Crystal, Symmetry, Case, Theory, Remark, Formation energy [eV]
tetragonal intermetallic La2AuCu2, No. 127, "neutral copper self-interstitial, 30-atom cell, from the pure elements", PBEsol, -, 0.68
cubic intermetallic HfMnIrRh, No. 216, "neutral hafnium-on-rhodium antisite, 32-atom cell, from the pure elements", BEEF-vdW, doubtful: it includes the strain energy of another functional's geometry, 2.25
HfSTe, P21/m, "neutral Cu interstitial, 24-atom cell, from the pure elements", rVV10, -, 0.82
InAl4P2As3, Cm, "neutral Al vacancy (site 2 of 4), 30-atom cell, from the pure elements", PBEsol, -, 4.28
triclinic GaInBAs3, No. 1, "neutral indium-on-gallium antisite (site 1 of 2), 24-atom cell, from the pure elements", HSE06, doubtful: it includes the strain energy of another functional's geometry, 0.29
triclinic barium strontium indium arsenide (Ba2SrIn2As4), No. 2, "neutral strontium vacancy, 36-atom cell, from the pure elements", HSE06, doubtful: it includes the strain energy of another functional's geometry, 4.26
tetragonal intermetallic MgYSn2, No. 121, "neutral magnesium vacancy, 32-atom cell, from the pure elements", LDA, doubtful: it includes the strain energy of another functional's geometry, 1.56
cubic barium ruthenium hydride (Ba2RuH6), No. 225, "neutral interstitial oxygen atom, 36-atom cell, from the pure elements", r2SCAN, -, -2.88
triclinic Mo4STe7, No. 1, "neutral molybdenum vacancy (site 4 of 4), 24-atom cell, from the pure elements", HSE06, doubtful: it includes the strain energy of another functional's geometry, 3.63
tetragonal mercury zinc sulfide (Hg3Zn4S7), No. 119, "neutral mercury-on-zinc antisite (site 2 of 2), 28-atom cell, from the pure elements", PET-OMat-S (machine-learned potential), -, 1.45
Ca2SnS4, Ama2, "neutral Sn-on-Ca antisite (5-fold site), 28-atom cell, from the pure elements", r2SCAN, -, 4.11
orthorhombic intermetallic Nb2RhAu2, No. 71, "neutral niobium-on-gold antisite, 35-atom cell, from the pure elements", HSE06, doubtful: it includes the strain energy of another functional's geometry, 0.45
trigonal GaBP2, No. 156, "neutral gallium vacancy (site 2 of 2), 32-atom cell, from the pure elements", MACE-MPA-0 (machine-learned potential), -, 0.99
tetragonal calcium magnesium nickel germanide (CaMgNiGe2), No. 119, "neutral magnesium-on-nickel antisite, 25-atom cell, from the pure elements", r2SCAN, -, -0.13
HfZrBi, I4mm, "neutral Bi vacancy, 27-atom cell, from the pure elements", rev-vdW-DF2, doubtful: it includes the strain energy of another functional's geometry, 2.81
trigonal strontium vanadium zinc fluoride (SrVZnF6), No. 149, "neutral vanadium self-interstitial, 27-atom cell, from the pure elements", HSE06, doubtful: it includes the strain energy of another functional's geometry, 1.87